DFT results

formula  symmetry  functional  computed E_gap [eV]
TaCrMo4  P2/m  GGA-PBEsol  0.00
cubic Mg2ScPd  F-43m, cubic  r²SCAN  0.00